Crystal & Space group & System & Method & Remark & Formation enthalpy [eV/atom] \\
\hline
La$_2$CCl$_2$ & P-3m1 & - & mBEEF & doubtful: it includes the strain energy of another functional's geometry & -1.64 \\
K$_2$SrZn$_2$Se$_3$S & P1 & ordered, space group P1, 44% unlike pairs & WC & doubtful: it includes the strain energy of another functional's geometry & -1.19 \\
C$_{16}$H$_{16}$N$_2$Te$_4$ & P-1 & - & r2SCAN meta-GGA & doubtful: it includes the strain energy of another functional's geometry & 0.09 \\
Y$_3$C & R-3m & - & DFT (PBEsol) & - & -0.19 \\
PdTiNi$_2$Ge$_2$ & P-6m2 & - & PET-OMat-S (machine-learned potential) & - & -0.25 \\
PtCu$_5$In$_4$ & P3m1 & - & HSE06 hybrid DFT & doubtful: it includes the strain energy of another functional's geometry & 0.16 \\
MgZnSSe & R3m & - & PET-MAD-S 1.6 (machine-learned potential) & - & -1.26 \\
Pd$_4$Ag$_2$Hg & Immm & - & DFT (PBEsol) & - & -0.10 \\
TaPt$_2$Se$_4$STe & Cm & - & r2SCAN meta-GGA & - & -0.50 \\
CsCrP$_2$S$_7$ & C2 & - & SevenNet-l3i5 (machine-learned potential) & - & -0.60 \\
ZrTeSe & P-3m1 & - & r²SCAN+rVV10 & - & -1.31 \\
ordered ZnS$_{0.5}$Se$_{0.5}$ & I-42d & - & AM05 & - & -0.71 \\